DFT results

A-type lanthana, Fe on the La site (Fe_La), charge +2, spin 7/2, about Cs symmetry by DD-PBE0 on HSE06 geometries -> net unpaired spin on all iron atoms combined 4.17 electrons, net unpaired spin on all lanthanum atoms combined 0.02 electrons, net unpaired spin on all oxygen atoms combined 2.81 electrons
rutile GeO2 (P42/mnm), Fe on Ge's site, charge -1, spin 5/2, about D2h symmetry by DFT-HSE06 -> net unpaired spin on all iron atoms combined 4.31 electrons, net unpaired spin on all germanium atoms combined 0.03 electrons, net unpaired spin on all oxygen atoms combined 0.66 electrons